the gas-phase ion-pair formation e⁻ + YH(NHMe)2 → YH(NHMe)⁻ + NHMe⁺ (rearranged) + e⁻ by r2SCAN-D4//ωB97X-D3(BJ) (remark: not checked against measurements) => thermochemical threshold energy at 0 K 9.29 eV
GaAs, Ag_Ga, q = -2 by hybrid DFT (HSE06) => distance from Ag to As (the 4 nearest As) 2.51 Å, stretching force constant between Ag and As (the 4 nearest As) 5.0 eV/Å²
OH-terminated 4H-SiC(0001) (one OH per surface Si) with 6.1 OH/nm² replaced by Cl, removal of one surface atom as SiCl(g), in-plane supercell area: 0.98 nm2 by RPBE//r2SCAN+rVV10 (remark: not checked against measurements; an upper bound; on the hexagonally stacked one of this polytype's two terraces; the starting surface has a lower form) => removal energy (at the easiest site found, with any ligands taken from the surface) 7.16 eV
alpha-quartz SiO2 in P3221, C on Si's site next to Ge on Si's site, charge 0, C1 symmetry, local vibrational mode: the 2nd highest of 5, in a phonon gap by DFT (r2SCAN) (remark: its lab check passed, but had no case like this) => harmonic wavenumber 1004 cm-1, harmonic wavenumber (¹³C in place of ¹²C at the defect's C) 987 cm-1
Si vacancy near the interface of coherently strained Si0.75Ge0.25 on a Si(001) substrate, 2.0 Å into the Si from interface 1, at a site bonded to 4 Si, Fermi level at the VBM of Si0.75Ge0.25, against Si by DFT (r2SCAN) (remark: one site in one model; not checked against measurements) => formation energy (charge -2) 4.55 eV
vacuum-separated Hf0.5Zr0.5O2 (-101) slab containing 6 cation layers and constructed from the monoclinic structure (space group P21/c), Hf and Zr ordered on alternating planes, unpassivated by r2SCAN+rVV10 (remark: not checked against measurements) => mean bond length of O bound to 2 cations (at the surface) 2.00 Å, mean Bader charge of O bound to 2 cations (at the surface) -1.28 e, mean bond length of O bound to 3 cations (at the surface) 2.10 Å, mean Bader charge of O bound to 3 cations (at the surface) -1.30 e
clean W(110), surface W atom (bonded to H and 10 W, and to C and Al of the adsorbate; 0.1 Å above the adsorbate-free surface's top heavy atom) beside reacted AlMe3 (split into CH3Al (on W) and 2 × CH3 (on W)), adsorbed at an areal density of 0.88/nm² by r2SCAN+rVV10 (remark: other products may be lower) => bond length W-H 2.21 Å, shortest bond length W-W 2.71 Å, longest bond length W-W 3.21 Å, bond length W-C (to the adsorbate) 2.47 Å, bond length W-Al (to the adsorbate) 3.05 Å
rhombohedral BaTiO3 in R3m, Cr on Ba's site by r2SCAN with HSE06 band edges (remark: a further charge may be stable; this method missed its lab check) => highest stable charge 4 e, lowest stable charge 0.00 e
the gas-phase silylation HfF4 + SiH4 → Hf(SiH3)F3 + HF by CCSD(T)//ωB97X-D3(BJ) (remark: not checked against measurements) => reaction enthalpy at 298 K 219.1 kJ/mol
reaction MoI4(g) + 3 SiH4(g) → MoSi2(s) + SiI4(g) + 6 H2(g) by ωB97M(2) with measured sublimation enthalpies and rev-vdW-DF2's formation energy of the solid (remark: the same calculation in ωB97M-V missed its lab check) => reaction enthalpy at 298 K -4.01 eV
a Si dangling bond (backed by two Ge and one Si) with added NH2 near the interface of HfO2/SiO2 on Si0.75Ge0.25(001) strained to Si, 0.6 Å into the Si0.75Ge0.25 from interface 4, the lower (001) face of Si0.75Ge0.25 against SiO2 by DFT (r2SCAN) (remark: one site in one model; the passivant also bonds to other atoms; this method missed its lab check) => N-H bond length (charge state 0) 1.016 Å, harmonic N-H stretch wavenumber (charge state 0) 3489 cm-1, anharmonic N-H stretch wavenumber (charge state 0) 3342 cm-1, harmonic N-D stretch wavenumber (charge state 0) 2549 cm-1, anharmonic N-D stretch wavenumber (charge state 0) 2471 cm-1
a-InGaZnO4 (low density, 5.24 g/cc), 14 O atoms (those within 4 Å of the defect) at an O vacancy holding two H (charge 0; as two H on metals; the missing O was bonded to 2 Ga and 1 Zn; nearest metals Ga at 1.7 Å, Ga at 1.9 Å, Zn at 3.4 Å, In at 3.9 Å and Ga at 4.1 Å) by DFT (r2SCAN) (remark: not checked against measurements; a learned potential made the glass) => mean initial-state O 1s binding-energy shift (relative to the same atoms without the defect) 0.06 eV
the reaction Al(acac)(CH3)2* → Al(CH3)2* + acac* on Mo(111), acac: acetylacetonate by rev-vdW-DF2 (remark: this method puts whole depositions too far uphill) => reaction energy (each species adsorbed separately) -0.44 eV
Sc/F co-substituted tetragonal HfO2 of space group P42/nmc, with Sc on 6.25% of cation sites and F on 3.12% of anion sites, cell and ions relaxed to zero stress, single Hf30Sc2O62F2 SQS cell by r2SCAN+rVV10 (remark: not checked against measurements) => calculated band gap (counting any defect levels) 5.17 eV
perovskite phase of BaZrO3, (111) epitaxial film at a biaxial misfit strain of +2%, R-3c phase, pseudocubic axes chosen so that a ≤ b ≤ c by PBEsol on r2SCAN+rVV10 geometries (remark: not checked against measurements) => mean Born effective charge of O along a -2.95 e, mean Born effective charge of O along b -2.95 e, mean Born effective charge of O along c -2.95 e
the reaction SiOC(CH3)(CHC(CH3)(O))* → acac* + Si* on Si-terminated MnP-type RhSi(011) (axes b < a < c), acac: acetylacetonate by rev-vdW-DF2 (remark: this method missed its lab check) => activation barrier from the adsorbed reactant 0.88 eV
hydroxylated m-HfO2(-111) (2.3 terminal OH/nm², 2.3 bridging OH/nm²), reaction O-H* + Hf(NMe2)4 → O-Hf(NMe2)3* + HNMe2 (Hf(NMe2)4 = tetrakis(dimethylamido)hafnium), 1.31 nm² periodic slab model by r2SCAN+rVV10 => H-N distance at the transition state (a bond that the reaction forms) 1.37 Å, Hf-O distance at the transition state (a bond that the reaction forms) 2.15 Å, O-H distance at the transition state (a bond that the reaction breaks) 1.17 Å, Hf-N distance at the transition state (a bond that the reaction breaks) 2.24 Å, lower bound on the transition state's imaginary frequency 691 cm-1, zero-point correction to the transition-state energy (relative to the separated reactants) 0.15 eV
Re3As7 in Im-3m, r2SCAN structure by r2SCAN + spin-orbit coupling => mean Fermi velocity 1.44 ×10⁵ m/s
hydroxylated monoclinic ZrO2 (-111) surface with a bridging OH density of 4.5 nm⁻², reaction O-[C5H13O2Si]* + Ru(EtCp)2 → O-Ru(EtCp)* + [C5H13O2Si]EtCp* (Ru(EtCp)2 = bis(ethylcyclopentadienyl)ruthenium) at a full inhibitor layer of trimethoxy(propyl)silane (bound by Si(nPr)(OMe)3 + H* → SiC5H13O2* + CH4O; 2.3 per nm²), less one molecule per cell,, 1.33 nm² supercell, gas pressure 10 Pa by transition-state theory on r2SCAN+rVV10 (remark: not checked against measurements; with estimated vibrations) => log10 of the prefactor of the reaction from the adsorbed state in s⁻¹ (250 °C) 12.5, log10 of the rate constant of the reaction from the adsorbed state in s⁻¹ (250 °C) -24.3
solution-phase reaction H2O + GeHF2(SiH3) → H2 + GeF2(OH)(SiH3) (solvent: water), pure water as a continuum only, non-dissociated solutes at 1 mol/L by ωB97M-V/SMD//B3LYP-D4 (remark: checked against only a few measurements) => Gibbs energy of reaction at 25 °C -24.3 kJ/mol, electronic energy of reaction -10.5 kJ/mol
amorphous carbon hydrogenated to 36 at.% H (model composition C96H54), one CO molecule, lowest-energy interstitial site of one cell, centre 2.64 Å from the nearest pristine host atom, shortest contact with the host O···H 2.67 Å by r2SCAN+rVV10 (remark: not checked against measurements; the glass is a bond-switching model; for the intact gas, which may also react with the glass) => solution energy (from the free gas, negative if bound) -0.33 eV, zero-point correction to the solution energy 0.02 eV
gaseous NiCl(OH), name: chloro(hydroxo)nickel by B2GP-PLYP-D3(BJ)//ωB97X-D3(BJ) (remark: not checked against measurements) => adiabatic ionization energy 11.15 eV, vertical electron affinity 2.56 eV, adiabatic electron affinity 2.76 eV, anion vertical detachment energy 2.91 eV
amorphous In-Zn-O with In:Zn = 1:3, O atom (bonded to 1 In and 3 Zn; 3.03 Å from the defect) at interstitial H (charge -1; as a hydroxyl; nearest metals Zn at 2.4 Å, Zn at 2.5 Å, Zn at 2.6 Å, Zn at 2.6 Å and Zn at 2.7 Å) by DFT (r2SCAN) (remark: not checked against measurements; a learned potential made the glass; it may ionize in a larger cell; metals trap two of the electrons, and in HSE06 such forms are almost never as stable as charge +1; without the cell's charged background, about 0.2 eV higher per unit of positive charge; with the core hole its sign may differ) => initial-state O 1s binding-energy shift (relative to its element's mean in the defect-free film) -0.21 eV, initial-state O 1s binding-energy shift (relative to the same atom without the defect) -0.07 eV
H_Se in free-standing monolayer 2H-WSe2 by rev-vdW-DF2 (remark: a lower bound, as the guest's own compounds aren't counted; not checked against measurements) => formation energy when neutral (W-rich, with H from H2 gas) 1.80 eV, formation energy when neutral (Se-rich, with H from H2 gas) 2.54 eV
bare TiN(100), reaction MoCl5 → MoCl4* + Cl* at a full inhibitor layer of butylphosphonic acid (bound by BuPO3H2 → PC4H10O3* + ½ H2; 5.6 per nm²), less one molecule per cell,, 1.78 nm² cell, gas at 10 Pa by transition-state theory on optB88-vdW//r2SCAN+rVV10 (remark: not checked against measurements; an unconfirmed saddle; each molecule is taken to wait as the bound ion; the adsorbed precursor is ionized, so this holds only at about one per cell; with estimated vibrations) => Arrhenius activation energy of the reaction from the adsorbed state (400 °C) 0.75 eV, log10 of the rate constant of the reaction from the adsorbed state in s⁻¹ (400 °C) 5.2, log10 of the forward rate per site in s⁻¹, ignoring the reverse reaction (400 °C) 3.2
H-passivated Si(100)-2×1 surface with H–Si–Si–H dimers, ordered monolayer of the alkyne C12H5F17 (Si-H* + R-C≡CH → Si-CH=CHR*, R = 1H,1H,2H,2H-perfluorodecyl), packing density 2.26 molecules/nm², 2 per supercell by BEEF-vdW on rev-vdW-DF2 geometries (remark: this kind of calculation missed its lab check; such changes were mostly too negative) => change in work function on coating (the step in the vacuum level, with no band bending) 0.52 eV
bare Cu(111), reaction C2H5* + H2O → C2H6 + OH* at a full inhibitor layer of iodoethane (bound by EtI → C2H5* + I*; 2.7 per nm²), 1.48 nm² cell, gas at 10 Pa by transition-state theory on r2SCAN+rVV10 (remark: this method missed its lab check on layers' densities and losses) => log10 of the net rate per site in s⁻¹, ignoring competing reactions (150 °C) -3.2, log10 of the net rate per site in s⁻¹, ignoring competing reactions (250 °C) -2.4, log10 of the net rate per site in s⁻¹, ignoring competing reactions (350 °C) -1.8, log10 of the net rate per site in s⁻¹, ignoring competing reactions (450 °C) -1.3
bond scission in cyclo[C(CH(CH3)2)CH2CH2CH(CH3)CH2CH2]* that forms cyclo[C(CH(CH3)2)CH2CH2CH(CH3)CH2CH]* and an adatom of H on Ru(0001) by harmonic transition-state theory on optB88-vdW//rev-vdW-DF2 (remark: the same calculation in rev-vdW-DF2 missed its lab check on barriers) => log10 of the forward rate constant in s⁻¹ (200 °C) 7.8, log10 of the forward rate constant in s⁻¹ (300 °C) 8.7, log10 of the forward rate constant in s⁻¹ (400 °C) 9.4, log10 of the backward rate constant in s⁻¹ (300 °C, per site at unit coverages) 1.4
amorphous Ga-Zn-O with Ga:Zn = 2:1, 96 O atoms, quenched, defect-free, sample ID 2 by DFT (r2SCAN) (remark: not checked against measurements; a learned potential made the glass) => mean initial-state O 1s binding-energy shift (of the 34 bonded to 2 Ga and 1 Zn, relative to the mean of all) -0.05 eV, mean initial-state O 1s binding-energy shift (of the 10 bonded to 2 Ga and 2 Zn, relative to the mean of all) 0.28 eV, mean initial-state O 1s binding-energy shift (of the 28 bonded to 3 Ga, relative to the mean of all) 0.26 eV, mean initial-state O 1s binding-energy shift (of the 13 bonded to 1 Ga and 2 Zn, relative to the mean of all) -0.41 eV, mean initial-state O 1s binding-energy shift (of the 5 bonded to 1 Ga and 3 Zn, relative to the mean of all) -0.33 eV
Langmuir–Hinshelwood reaction between NH3* and F* giving NH2* and HF* on Mo/N-terminated beta-Mo2N(001) by harmonic transition-state theory on optB88-vdW//rev-vdW-DF2 (remark: the same calculation in rev-vdW-DF2 missed its lab check on barriers; the program warned about an electronic state; a lower minimum lies just before the saddle) => log10 of the forward rate constant in s⁻¹ (200 °C, per site at unit coverages) -1.2, log10 of the forward rate constant in s⁻¹ (300 °C, per site at unit coverages) 1.1, log10 of the forward rate constant in s⁻¹ (400 °C, per site at unit coverages) 2.7
Ga_i in a-SiBCN:H (8% H), defect charge +1, ensemble average over cells by r2SCAN+rVV10 on r2SCAN geometries (remark: not checked against measurements; the glass is a bond-switching model; the guest binds to a flaw of the glass in some cells; may be too low, as a lower state was found; a lower path may be missing) => barrier to migrate 10 Å from its lowest site 2.30 eV
NaAuIn2 in Cmcm, r2SCAN structure, axes a < c < b by DFT-PBEsol => ballistic conductance per area (across the (111) plane) 0.460 ×10¹⁵ S/m²